Computed values

crystal	case	functional	remark	result
α-cristobalite SiO<sub>2</sub>(101) slab with 4.9 single Si–OH groups per square nanometer of surface	reaction O-AlMe(OH)* + H2O → O-Al(OH)2* + CH4 (co-reactant's ligand exchange; following O-H* + AlMe3 → O-AlMe2* + CH4 and then O-AlMe2* + H2O → O-AlMe(OH)* + CH4; the grafted Al is bonded to one O and one OH of the surface), computational cell spanning 1.63 nm^2	r2SCAN+rVV10	includes a rearrangement of the surface	ZPE correction to the pre-reaction adsorption energy 0.13 eV
hydroxylated Al<sub>2</sub>O<sub>3</sub>(0001) of the α phase, with 15.3 bridging OH groups per nm²	reaction O-H* + Cu(hfac)(vtms) → O-Cu(vtms)* + Hhfac (first ligand exchange; vtms = vinyltrimethylsilane), computational cell spanning 1.37 nm^2	r2SCAN+rVV10	-	ZPE correction to the pre-reaction adsorption energy 0.00 eV; ZPE(separated products) − ZPE(separated reactants) 0.00 eV
clean InAs(001)-β2(2×4)	reaction H2S(g) → SH* + H* (dissociative adsorption) at the two atoms of one dimer (bare As and bare As), dimer in the top layer, surface cell of 2.96 nm²	r2SCAN+rVV10	-	ZPE correction to the adsorption energy of the unreacted adsorbed state 0.06 eV; zero-point energy correction to the reaction energy from the separated reactants to the product 0.05 eV
bare GaN(10-10)	reaction ZnEt2 → ZnEt* + Et* (dissociative adsorption), computational cell spanning 0.99 nm^2	r2SCAN+rVV10	crowded by its periodic images	ZPE correction to the pre-reaction adsorption energy -0.01 eV